Computed values

the reaction CH2N(CH2)CHCH* → CH2NCH2* + C2H2* on Ni-terminated δ-Ni2Si(100) (axes b < a < c) by harmonic transition-state theory on RPBE//rev-vdW-DF2 -> log10 of the forward rate constant in s⁻¹ (200 °C) 5.5, log10 of the forward rate constant in s⁻¹ (300 °C) 7.0, log10 of the forward rate constant in s⁻¹ (400 °C) 8.1, log10 of the backward rate constant in s⁻¹ (300 °C, per site at unit coverages) 4.6
loss of one Cl atom from adsorbed Al(CH3)2Cl to the W(110) surface, leaving Al(CH3)2* and Cl* by harmonic transition-state theory on rev-vdW-DF2 (remark: this method missed its lab check on barriers; it probably has a faster way to split) -> log10 of the forward rate constant in s⁻¹ (200 °C) 12.5, log10 of the forward rate constant in s⁻¹ (300 °C) 12.5, log10 of the forward rate constant in s⁻¹ (400 °C) 12.5, log10 of the backward rate constant in s⁻¹ (300 °C, per site at unit coverages) 9.4, log10 of the reaction probability per collision from the gas (300 °C) 0.0
CH2OH* → CHOH* + H* on the Si-terminated (10-11) surface of hexagonal MoSi2 by harmonic transition-state theory on RPBE//rev-vdW-DF2 (remark: the surface itself rearranges) -> log10 of the forward rate constant in s⁻¹ (200 °C) 5.3, log10 of the forward rate constant in s⁻¹ (300 °C) 6.8, log10 of the forward rate constant in s⁻¹ (400 °C) 7.8
surface reaction CH3O_ads → CH3_ads + O_ads on CoAl(110), Al/Co termination by harmonic transition-state theory on RPBE//rev-vdW-DF2 -> log10 of the forward rate constant in s⁻¹ (200 °C) -1.6, log10 of the forward rate constant in s⁻¹ (300 °C) 0.9, log10 of the forward rate constant in s⁻¹ (400 °C) 2.8, log10 of the backward rate constant in s⁻¹ (300 °C, per site at unit coverages) -4.6
loss of one H atom from adsorbed CH3OH to the Rh(211) surface, leaving CH2OH* and H* by harmonic transition-state theory on r²SCAN+rVV10//rev-vdW-DF2 (remark: the same calculation in rev-vdW-DF2 missed its lab check on barriers; the slab's lower magnetic state isn't used) -> log10 of the forward rate constant in s⁻¹ (200 °C) 8.8, log10 of the forward rate constant in s⁻¹ (300 °C) 9.3, log10 of the forward rate constant in s⁻¹ (400 °C) 9.6, log10 of the backward rate constant in s⁻¹ (300 °C, per site at unit coverages) 5.2, log10 of the reaction probability per collision from the gas (300 °C) 0.0
the reaction Ru(C2H5)* → Ru(C2H4)* + H* on Ru(10-15) by harmonic transition-state theory on rev-vdW-DF2 (remark: this method missed its lab check on barriers; the barrier may be too low, as DFT didn't follow the whole path) -> log10 of the forward rate constant in s⁻¹ (200 °C) 11.6, log10 of the forward rate constant in s⁻¹ (300 °C) 12.0, log10 of the forward rate constant in s⁻¹ (400 °C) 12.2, log10 of the backward rate constant in s⁻¹ (300 °C, per site at unit coverages) 7.6
the reaction CH2CH* → C2H2* + H* on Al-terminated Al3Ta(110) by harmonic transition-state theory on optB88-vdW//rev-vdW-DF2 (remark: the same calculation in rev-vdW-DF2 missed its lab check on barriers) -> log10 of the forward rate constant in s⁻¹ (200 °C) 2.7, log10 of the forward rate constant in s⁻¹ (300 °C) 4.4, log10 of the forward rate constant in s⁻¹ (400 °C) 5.6, log10 of the backward rate constant in s⁻¹ (300 °C, per site at unit coverages) 9.0
loss of one Cl atom from adsorbed AlCl3 to the Ir(111) surface, leaving AlCl2* and Cl* by harmonic transition-state theory on r²SCAN+rVV10//rev-vdW-DF2 (remark: the same calculation in rev-vdW-DF2 missed its lab check on barriers) -> log10 of the forward rate constant in s⁻¹ (200 °C) 9.5, log10 of the forward rate constant in s⁻¹ (300 °C) 10.1, log10 of the forward rate constant in s⁻¹ (400 °C) 10.5, log10 of the backward rate constant in s⁻¹ (300 °C, per site at unit coverages) 9.1, log10 of the reaction probability per collision from the gas (300 °C) 0.0
CNH* → CN* + H* step on the Si-terminated PtSi(011) slab (axes b < a < c) by harmonic transition-state theory on optB88-vdW//rev-vdW-DF2 (remark: the same calculation in rev-vdW-DF2 missed its lab check on barriers; the saddle is mainly another motion than the bond's breaking) -> log10 of the forward rate constant in s⁻¹ (200 °C) 9.9, log10 of the forward rate constant in s⁻¹ (300 °C) 10.3, log10 of the forward rate constant in s⁻¹ (400 °C) 10.5, log10 of the backward rate constant in s⁻¹ (300 °C, per site at unit coverages) 0.2
loss of one H atom from adsorbed CH2NH to the Mo(111) surface, leaving CHNH* and H* by harmonic transition-state theory on r²SCAN+rVV10//rev-vdW-DF2 (remark: the same calculation in rev-vdW-DF2 missed its lab check on barriers) -> log10 of the forward rate constant in s⁻¹ (200 °C) 8.4, log10 of the forward rate constant in s⁻¹ (300 °C) 9.3, log10 of the forward rate constant in s⁻¹ (400 °C) 9.8, log10 of the backward rate constant in s⁻¹ (300 °C, per site at unit coverages) 6.2, log10 of the reaction probability per collision from the gas (300 °C) 0.0
the reaction CNH2* → CNH* + H* on Al/Ir-terminated IrAl(110) by harmonic transition-state theory on rev-vdW-DF2 (remark: this method missed its lab check on barriers) -> log10 of the forward rate constant in s⁻¹ (200 °C) 1.0, log10 of the forward rate constant in s⁻¹ (300 °C) 3.1, log10 of the forward rate constant in s⁻¹ (400 °C) 4.6, log10 of the backward rate constant in s⁻¹ (300 °C, per site at unit coverages) -0.9
reaction Ta(N(CH3)2)3(NH)* → Ta(HN(CH3)2)(N(CH3)2)2N* on N-terminated ε-TaN(10-11) by harmonic transition-state theory on r²SCAN+rVV10//rev-vdW-DF2 (remark: the same calculation in rev-vdW-DF2 missed its lab check on barriers) -> log10 of the forward rate constant in s⁻¹ (200 °C) -0.7, log10 of the forward rate constant in s⁻¹ (300 °C) 1.7, log10 of the forward rate constant in s⁻¹ (400 °C) 3.4, log10 of the backward rate constant in s⁻¹ (300 °C) 5.3
dissociation of adsorbed CH3C(C)CH2 into adsorbed CH2CC and CH3 on the Al-terminated RuAl(100) surface by harmonic transition-state theory on RPBE//rev-vdW-DF2 (remark: a stray imaginary mode, so a lower structure may lie near) -> log10 of the forward rate constant in s⁻¹ (200 °C) -2.4, log10 of the forward rate constant in s⁻¹ (300 °C) 0.3, log10 of the forward rate constant in s⁻¹ (400 °C) 2.3, log10 of the backward rate constant in s⁻¹ (300 °C, per site at unit coverages) 1.5
reaction Al(C2H5)2(Cp)* → Al(C2H5)(Cp)* + C2H5* on Al-terminated θ-CuAl2(001) by harmonic transition-state theory on r²SCAN+rVV10//rev-vdW-DF2 (remark: the same calculation in rev-vdW-DF2 missed its lab check on barriers) -> log10 of the forward rate constant in s⁻¹ (200 °C) 9.8, log10 of the forward rate constant in s⁻¹ (300 °C) 10.3, log10 of the forward rate constant in s⁻¹ (400 °C) 10.7, log10 of the reaction probability per collision from the gas (300 °C) 0.0
SiHOH* → OH* + SiH* on Si-terminated tetragonal WSi2(112) by harmonic transition-state theory on r²SCAN+rVV10//rev-vdW-DF2 (remark: the same calculation in rev-vdW-DF2 missed its lab check on barriers) -> log10 of the forward rate constant in s⁻¹ (200 °C) 7.6, log10 of the forward rate constant in s⁻¹ (300 °C) 8.5, log10 of the forward rate constant in s⁻¹ (400 °C) 9.1
the reaction HF* → F* + H* on Ni/Si-terminated NiSi(111) by harmonic transition-state theory on RPBE//rev-vdW-DF2 -> log10 of the forward rate constant in s⁻¹ (200 °C) 8.5, log10 of the forward rate constant in s⁻¹ (300 °C) 8.9, log10 of the forward rate constant in s⁻¹ (400 °C) 9.2, log10 of the backward rate constant in s⁻¹ (300 °C, per site at unit coverages) -7.4, log10 of the reaction probability per collision from the gas (300 °C) -4.6
bond scission in SiH3SiH* giving SiH3* and SiH* on C49-TiSi2(021) terminated by Si atoms (lattice constants a < c < b) by harmonic transition-state theory on optB88-vdW//rev-vdW-DF2 (remark: the same calculation in rev-vdW-DF2 missed its lab check on barriers) -> log10 of the forward rate constant in s⁻¹ (200 °C) 8.2, log10 of the forward rate constant in s⁻¹ (300 °C) 9.1, log10 of the forward rate constant in s⁻¹ (400 °C) 9.8, log10 of the backward rate constant in s⁻¹ (300 °C, per site at unit coverages) 2.8
reaction NiO(EtCp)* → Ni(EtCp)* + O* on Ni(111) by harmonic transition-state theory on optB88-vdW//rev-vdW-DF2 (remark: the same calculation in rev-vdW-DF2 missed its lab check on barriers) -> log10 of the forward rate constant in s⁻¹ (200 °C) 11.0, log10 of the forward rate constant in s⁻¹ (300 °C) 11.3, log10 of the forward rate constant in s⁻¹ (400 °C) 11.5, log10 of the backward rate constant in s⁻¹ (300 °C, per site at unit coverages) 9.8
the reaction Rh(PF3)2* → Rh(PF3)* + PF3* on Si-terminated MnP-type RhSi(011) (axes b < a < c) by harmonic transition-state theory on RPBE//rev-vdW-DF2 -> log10 of the forward rate constant in s⁻¹ (200 °C) -2.4, log10 of the forward rate constant in s⁻¹ (300 °C) 0.3, log10 of the forward rate constant in s⁻¹ (400 °C) 2.1, log10 of the backward rate constant in s⁻¹ (300 °C, per site at unit coverages) 4.3
Ti(C6H6)2* → Ti(C6H6)* + C6H6* on TiSi(210) (Si-term., b < c < a) by harmonic transition-state theory on rev-vdW-DF2 (remark: this method missed its lab check on barriers; DFT didn't follow the whole path) -> log10 of the forward rate constant in s⁻¹ (200 °C) 6.1, log10 of the forward rate constant in s⁻¹ (300 °C) 7.2, log10 of the forward rate constant in s⁻¹ (400 °C) 7.9, log10 of the backward rate constant in s⁻¹ (300 °C, per site at unit coverages) 0.5, log10 of the reaction probability per collision from the gas (300 °C) -1.0
dissociation of adsorbed Si2Cl6 into 2 adsorbed SiCl3 on the Si-terminated Mo5Si3(110) surface by harmonic transition-state theory on r²SCAN+rVV10//rev-vdW-DF2 (remark: the same calculation in rev-vdW-DF2 missed its lab check on barriers; the path may rise further; a lower path, on which other bonds change too, may exist; only an estimate, as no saddle converged) -> log10 of the forward rate constant in s⁻¹ (200 °C) 4.5, log10 of the forward rate constant in s⁻¹ (300 °C) 5.7, log10 of the forward rate constant in s⁻¹ (400 °C) 6.6, log10 of the backward rate constant in s⁻¹ (300 °C, per site at unit coverages) -9.1, log10 of the reaction probability per collision from the gas (300 °C) -6.7
step in which adsorbed CCCHCCHO and adsorbed O react to give adsorbed CCCHCCO and adsorbed OH on Cu(111) by harmonic transition-state theory on r²SCAN+rVV10//rev-vdW-DF2 (remark: the same calculation in rev-vdW-DF2 missed its lab check on barriers) -> log10 of the forward rate constant in s⁻¹ (200 °C, per site at unit coverages) 1.4, log10 of the forward rate constant in s⁻¹ (300 °C, per site at unit coverages) 3.6, log10 of the forward rate constant in s⁻¹ (400 °C, per site at unit coverages) 5.1, log10 of the backward rate constant in s⁻¹ (300 °C, per site at unit coverages) 2.6
dissociation of adsorbed C2H4 into 2 adsorbed CH2 on the Si-terminated NiSi2(111) surface by harmonic transition-state theory on rev-vdW-DF2 (remark: this method missed its lab check on barriers; the barrier may be too low, as DFT didn't follow the whole path) -> log10 of the forward rate constant in s⁻¹ (200 °C) -4.1, log10 of the forward rate constant in s⁻¹ (300 °C) -1.1, log10 of the forward rate constant in s⁻¹ (400 °C) 1.1, log10 of the backward rate constant in s⁻¹ (300 °C, per site at unit coverages) 6.2, log10 of the reaction probability per collision from the gas (300 °C) -8.5
SiF(ads) + H(ads) → HF(ads) + Si(ads) on Si-terminated NbSi2(10-12) by harmonic transition-state theory on r²SCAN+rVV10//rev-vdW-DF2 (remark: the same calculation in rev-vdW-DF2 missed its lab check on barriers) -> log10 of the forward rate constant in s⁻¹ (200 °C, per site at unit coverages) -12.6, log10 of the forward rate constant in s⁻¹ (300 °C, per site at unit coverages) -8.1, log10 of the forward rate constant in s⁻¹ (400 °C, per site at unit coverages) -5.0, log10 of the backward rate constant in s⁻¹ (300 °C, per site at unit coverages) 8.2